First-principles data

| Formula | System | Theory | Remark | XPS chemical shift ΔEb of the Ga 2p level relative to its mean in the defect-free film [eV] |
|---|---|---|---|---|
| amorphous Ga-Zn oxide (Ga:Zn = 1:1) | Ga atom (with a share of the trapped electrons; neighbours O at 1.89, 1.92 and 1.96 Å; nearest metal Ga at 2.63 Å; 1.49 Å from the defect) at an O vacancy (charge 0; the missing O was bonded to 2 Ga and 1 Zn; nearest metals Ga at 1.5 Å, Ga at 1.6 Å, Zn at 2.3 Å, Zn at 3.3 Å and Ga at 3.6 Å) | r²SCAN ΔSCF | not checked against measurements; a learned potential made the glass | -0.04 |